| crystal | symmetry | case | functional | calculated band gap [eV] |
|---|---|---|---|---|
| SnSi7 | P-43m | +1% biaxial strain in the (001) plane | PBE0 | 1.47 |
| Ca3SiSe | Imma | -3% biaxial strain in the (001) plane, other dimensions held | HSE06@PBE | 0.95 |